Simulation summary

1. gas-phase reaction SiH3N(C(CH3)(NCH(CH3)2))(CH(CH3)2) → SiH3N(C(CH3)(NCH(CH3)2))(CHCH3) + CH3: a collision-limit estimate on PBE0-D3(BJ) with Lindemann falloff (remark: not checked against measurements) log10 of an upper bound on the rate constant in s⁻¹ (300 °C, in 100 Pa of N2) -7.9
2. the gas-phase reaction SiCl3N(CH3)2 → SiCl3NCH3 + CH3: a collision-limit estimate on PBE0-D3(BJ) with Lindemann falloff (remark: not checked against measurements) log10 of an upper bound on the rate constant in s⁻¹ (300 °C, in 100 Pa of N2) -12.7
3. gas-phase reaction Al(C2H5)Cl2 → AlCl2 + C2H5: a collision-limit estimate on ωB97M(2)//PBE0-D3(BJ) with Lindemann falloff (remark: not checked against measurements) log10 of an upper bound on the rate constant in s⁻¹ (300 °C, in 100 Pa of N2) -10.9
4. gas-phase reaction Si2H6 → 2 SiH3: a collision-limit estimate on ωB97M(2)//PBE0-D3(BJ) with Lindemann falloff (remark: not checked against measurements) log10 of an upper bound on the rate constant in s⁻¹ (300 °C, in 100 Pa of N2) -11.5
5. gas-phase reaction CH3C(CH3)NCCH → CH3CNCCH + CH3: a collision-limit estimate on ωB97M(2)//PBE0-D3(BJ) with Lindemann falloff (remark: not checked against measurements) log10 of an upper bound on the rate constant in s⁻¹ (300 °C, in 100 Pa of N2) -17.2
6. gas-phase reaction cyclo[C(CO)CHCHCHCH] → cyclo[CCHCHCHCH] + CO: a collision-limit estimate on ωB97M(2)//PBE0-D3(BJ) with Lindemann falloff (remark: not checked against measurements) log10 of an upper bound on the rate constant in s⁻¹ (300 °C, in 100 Pa of N2) -11.5
7. the gas-phase reaction RhF6 → RhF5 + F: a collision-limit estimate on PBE0-D3(BJ) with Lindemann falloff (remark: not checked against measurements) log10 of an upper bound on the rate constant in s⁻¹ (300 °C, in 100 Pa of N2) -0.8
8. gas-phase reaction CuF → Cu + F: a collision-limit estimate on ωB97M(2)//PBE0-D3(BJ) with Lindemann falloff (remark: not checked against measurements) log10 of an upper bound on the rate constant in s⁻¹ (300 °C, in 100 Pa of N2) -30.1
9. gas-phase reaction Al(MeCp)I2 → AlI2 + MeCp: a collision-limit estimate on ωB97M(2)//PBE0-D3(BJ) with Lindemann falloff (remark: not checked against measurements) log10 of an upper bound on the rate constant in s⁻¹ (300 °C, in 100 Pa of N2) -9.9
10. gas-phase reaction CH3CH2CH2CH2CH3 → CH3CH2CH2CH2 + CH3: a collision-limit estimate on ωB97M(2)//PBE0-D3(BJ) with Lindemann falloff (remark: not checked against measurements) log10 of an upper bound on the rate constant in s⁻¹ (300 °C, in 100 Pa of N2) -14.9
11. the gas-phase reaction Al(CH3O)(CH3)2 → Al(CH3)2 + CH3O: a collision-limit estimate on PBE0-D3(BJ) with Lindemann falloff (remark: not checked against measurements) log10 of an upper bound on the rate constant in s⁻¹ (300 °C, in 100 Pa of N2) -23.5
12. gas-phase reaction PtF5 → PtF4 + F: a collision-limit estimate on PBE0-D3(BJ) with Lindemann falloff (remark: not checked against measurements; spin-orbit coupling is treated only roughly) log10 of an upper bound on the rate constant in s⁻¹ (300 °C, in 100 Pa of N2) 2.3
13. gas-phase reaction CF3CHO → CF3CO + H: a collision-limit estimate on PBE0-D3(BJ) with Lindemann falloff (remark: not checked against measurements) log10 of an upper bound on the rate constant in s⁻¹ (300 °C, in 100 Pa of N2) -17.1
14. gas-phase reaction AlH(CH3)Br → Al(CH3)Br + H: a collision-limit estimate on PBE0-D3(BJ) with Lindemann falloff (remark: not checked against measurements) log10 of an upper bound on the rate constant in s⁻¹ (300 °C, in 100 Pa of N2) -13.6
15. gas-phase reaction Si(CH3)3(N(C(CH3)(NCH3))(CH3)) → Si(CH3)3(N(C(CH3)(N))(CH3)) + CH3: a collision-limit estimate on r2SCAN-D4//PBE0-D3(BJ) with Lindemann falloff (remark: not checked against measurements) log10 of an upper bound on the rate constant in s⁻¹ (300 °C, in 100 Pa of N2) -7.5
16. the gas-phase reaction Al(CH2CHCH2)Cl2 → AlCl2 + CH2CHCH2: a collision-limit estimate on ωB97M-V//PBE0-D3(BJ) with Lindemann falloff (remark: not checked against measurements) log10 of an upper bound on the rate constant in s⁻¹ (300 °C, in 100 Pa of N2) -7.6
17. the gas-phase reaction Al(N(CH3)2)Br2 → AlBr2 + N(CH3)2: a collision-limit estimate on r2SCAN-D4//PBE0-D3(BJ) with Lindemann falloff (remark: not checked against measurements) log10 of an upper bound on the rate constant in s⁻¹ (300 °C, in 100 Pa of N2) -12.2
18. the gas-phase reaction Al(iPr-amd)(C2H5)2 → Al(CH3CH(CH3)NC(CH3)NCHCH3)(C2H5)2 + CH3, iPr-amd: N,N'-diisopropylacetamidinate: a collision-limit estimate on PBE0-D3(BJ) with Lindemann falloff (remark: not checked against measurements) log10 of an upper bound on the rate constant in s⁻¹ (300 °C, in 100 Pa of N2) -8.3
19. gas-phase reaction cyclo[C(CH2CH3)(SiH3)CHCHCHCH] → cyclo[C(SiH3)CHCHCHCH] + C2H5: a collision-limit estimate on r2SCAN-D4//PBE0-D3(BJ) with Lindemann falloff (remark: not checked against measurements) log10 of an upper bound on the rate constant in s⁻¹ (300 °C, in 100 Pa of N2) -2.8
20. gas-phase reaction Mo((CH3)3CN)2(N(CH3)2)2 → Mo((CH3)3CN)(N(CH3)2)2 + (CH3)3CN: a collision-limit estimate on r2SCAN-D4//PBE0-D3(BJ) with Lindemann falloff (remark: not checked against measurements; a ground state's spin is unsure; a species has a lower, rearranged form; the products need a change of spin) log10 of an upper bound on the rate constant in s⁻¹ (300 °C, in 100 Pa of N2) -23.6
21. gas-phase reaction CH2CHI → CH2CH + I: a collision-limit estimate on PBE0-D3(BJ) with Lindemann falloff (remark: not checked against measurements) log10 of an upper bound on the rate constant in s⁻¹ (300 °C, in 100 Pa of N2) -10.2
22. the gas-phase reaction Hf(N(CH3)2)3Cp → Hf(N(CH3)2)2(CH3N)Cp + CH3: a collision-limit estimate on r2SCAN-D4//PBE0-D3(BJ) with Lindemann falloff (remark: not checked against measurements) log10 of an upper bound on the rate constant in s⁻¹ (300 °C, in 100 Pa of N2) -7.0
23. the gas-phase reaction IrO2 → IrO + O: a collision-limit estimate on ωB97M(2)//PBE0-D3(BJ) with Lindemann falloff (remark: not checked against measurements; spin-orbit coupling is treated only roughly) log10 of an upper bound on the rate constant in s⁻¹ (300 °C, in 100 Pa of N2) -42.9
24. gas-phase reaction WOI2 → WI2 + O: a collision-limit estimate on PBE0-D3(BJ) with Lindemann falloff (remark: not checked against measurements) log10 of an upper bound on the rate constant in s⁻¹ (300 °C, in 100 Pa of N2) -49.9